Simulation summary

HSE predicts that HfAuAg (space group P4/mmm) has a density of states within about 0.2 eV of the Fermi level of 0.327 states/eV per atom.